First-principles data

| Formula | Space group | Case | Theory | Result | measured |
|---|---|---|---|---|---|
| Sn₂CdMgO₆ | Pmn2₁ | under biaxial strain of +1.5% in the (001) plane | GGA-PBEsol | cell parameter a 7.948 Å; lattice constant b 5.608 Å; lattice constant c 5.302 Å; density 6.607 g/cm3; mean nearest-neighbour distance 2.091 Å; smallest first-neighbour distance of oxygen 2.053 Å | - |
| β1-ZnNi | P4/mmm | - | GGA-PBEsol | cell parameter a 2.669 Å; lattice constant c 3.228 Å; density 8.960 g/cm3; mean nearest-neighbour distance 2.483 Å; smallest first-neighbour distance of nickel 2.483 Å; maximum distance from Ni to its first-shell neighbors 2.669 Å | a = 2.76, c = 3.22 Å (β1, tetragonal AuCu type) |
| AgAuNiPd | Cm | - | GGA-PBE | cell parameter a 9.379 Å; lattice constant b 2.833 Å; lattice constant c 4.787 Å; density 12.58 g/cm3; mean nearest-neighbour distance 2.694 Å; angle β between the conventional lattice vectors a and c 102.8 deg | - |
| Ga2AlP3 | C222 | +1.5% biaxial strain in the (010) plane | GGA-PBE | cell parameter a 5.590 Å; lattice constant b 16.30 Å; lattice constant c 5.584 Å; density 3.386 g/cm3; mean nearest-neighbour distance 2.394 Å; smallest first-neighbour distance of aluminum 2.392 Å | - |
| Ga₂Ir₂Y₃Sb₂ | C2/m | [001] axis strained uniaxially by +0.5% | GGA-PBEsol | cell parameter a 10.58 Å; lattice constant b 4.474 Å; lattice constant c 8.955 Å; density 9.353 g/cm3; mean nearest-neighbour distance 2.681 Å; smallest first-neighbour distance of gallium 2.513 Å | - |
| Mn₄LuSrO₇ | Cc | - | PBE+U | cell parameter a 6.166 Å; lattice constant b 11.19 Å; lattice constant c 10.33 Å; angle β between the conventional lattice vectors a and c 90.40 deg | - |
| ordered W₀.₅Mo₀.₅Si₂ | C2/m | [100] axis strained uniaxially by -1% | GGA-PBEsol | cell parameter a 8.373 Å; lattice constant b 3.207 Å; lattice constant c 6.398 Å; density 8.174 g/cm3; mean nearest-neighbour distance 2.579 Å; smallest first-neighbour distance of tungsten 2.598 Å | - |
| CoFeLu₂C₂ | Pmmm | under biaxial strain of +1.2% in the (100) plane | GGA-PBEsol | cell parameter a 3.529 Å; lattice constant b 3.646 Å; lattice constant c 6.577 Å; density 9.589 g/cm3; mean nearest-neighbour distance 2.002 Å; smallest first-neighbour distance of iron 1.823 Å | - |
| Hf₄Co₄Si₇ | I4/mmm | under biaxial strain of -3% in the (001) plane | GGA-PBE | cell parameter a 12.47 Å; lattice constant c 5.127 Å; density 9.549 g/cm3; mean nearest-neighbour distance 2.420 Å; smallest first-neighbour distance of silicon 2.303 Å; maximum distance from Si to its first-shell neighbors 2.747 Å | unstrained Hf4Co4Si7 (Co4Zr4Ge7 type, I4/mmm): a = 12.73, c = 5.02 Å |
| Pt₃Ti₂Se₁₀ | P3̄m1 | - | PBE+D3(BJ) | cell parameter a 3.675 Å; lattice constant c 26.38 Å; density 7.917 g/cm3; mean nearest-neighbour distance 2.535 Å | - |
| indium(II) selenide | R3m | under biaxial strain of +1.5% in the (0001) plane | PBE+D3(BJ) | cell parameter a 4.087 Å; lattice constant c 24.51 Å; density 5.446 g/cm3; mean nearest-neighbour distance 2.669 Å; smallest first-neighbour distance of selenium 2.669 Å; maximum distance from Se to its first-shell neighbors 2.670 Å | unstrained InSe (rhombohedral, R3m): a = 4.015 Å, density 5.59 g/cm³ |
| TaMo3S5Se3 | Pm | - | PBE+D3(BJ) | cell parameter a 5.606 Å; lattice constant b 3.237 Å; lattice constant c 12.24 Å; density 6.474 g/cm3; mean nearest-neighbour distance 2.441 Å; angle β between the conventional lattice vectors a and c 90.52 deg | - |